| Crystal | Symmetry | Theory | Result |
|---|---|---|---|
| Rb₂Mg(SeO₄)₂·6H₂O | No. 14 | r²SCAN | magnitude of CQ(Mg) 4.72 MHz; frequency of the uppermost Mg NQR line 1.38 MHz; Se-site Vzz -1.51 ×10²¹ V/m²; (Vxx − Vyy)/Vzz at the Se site 0.75 |
| Fr2NaBiI6 | Fm-3m | r²SCAN+rVV10 | dNN(Bi–I) 3.05 Å; dNN(Na–I) 3.07 Å; dNN(Fr–I) 4.32 Å |
| CeCd(PO₄)₂ | No. 119 | r²SCAN | occupation n_3p per P atom 1.0; centre of gravity of the occupied P 3p states with respect to the top of the valence band -4.78 eV; occupation n_2p per O atom 4.9; centre of gravity of the occupied O 2p states with respect to the top of the valence band -2.51 eV |
| SrNi6Ga12 | R-3m | r²SCAN | formation energy per atom -0.3 eV/atom |
| Cu₂ZrTeSeS | No. 12 | r²SCAN | volume 22 Å³ per atom |
| Na4CrSbO6 | C2 | r²SCAN+U shifted to the HSE06 gap | direct optical absorption onset E_onset at 1 μm⁻¹ 4.84 eV; theoretical onset–gap separation (E_onset − E_gap) 0.64 eV; direct optical absorption onset E_onset at 10 μm⁻¹ 5.66 eV; optical absorption coefficient for vertical transitions at a wavelength of 589 nm 0.00 per μm; ideal solar cell efficiency η (thickness L = 0.5 μm, direct absorption) 0.0 % |
| CaEuCl₄ | No. 65 | r²SCAN+rVV10 shifted to the HSE06 gap | static refractive index n(0) 1.65; electronic part of the relative permittivity (εel) 2.71; n at 589 nm 1.67; zero-frequency electronic birefringence Δn(0) 0.043; birefringence Δn at 589 nm 0.052; Abbe number 31 |
| Mg₃AuZn₈ | No. 160 | r²SCAN | interband ε2 at 3 eV 12; interband ε2 at 5 eV 2.6 |
| Na₄OsO₅ | No. 79 | r²SCAN | ⟨μ_spin(Os)⟩ including induced moments 2 μ_B |
| Hf2CrPt9 | P4/mmm | r²SCAN | local magnetic moment on Cr 3.37 μ_B |
| ScMgPdGa | No. 216 | r²SCAN | formation energy per atom -0.7 eV/atom |
| TlAsO₄ | No. 63 | r²SCAN | occupation n_4p per As atom 1.2; centre of gravity of the occupied As 4p states with respect to the top of the valence band -4.47 eV; occupation n_2p per O atom 4.9; centre of gravity of the occupied O 2p states with respect to the top of the valence band -2.36 eV |
| CsZn₂UCl₈ | No. 148 | r²SCAN+U | E_above_hull 40 meV per atom; density ρ 3.69 g/cm³ |
| SrMgTiPt2 | I-4m2 | r²SCAN | mean Sr Bader volume 18.6 Å3; mean Mg Bader volume 6.0 Å3; mean Ti Bader volume 12.5 Å3; mean Pt Bader volume 34.3 Å3 |
| Y5MgIn4 | P4/mmm | r²SCAN | plasma energy 2.96 eV; √⟨v_F²⟩ 4.19 ×10⁵ m/s; interconnect figure of merit ρλ 25.9 ×10⁻¹⁶ Ω m²; minimum unscreened plasma frequency 2.09 eV; ωp,max 3.30 eV; resistivity × MFP along the best axis 21.3 ×10⁻¹⁶ Ω m² |
| HfPd₇ | No. 139 | r²SCAN | worst-axis resistivity scaling figure of merit ρ0 × λ 18.9 ×10⁻¹⁶ Ω m² |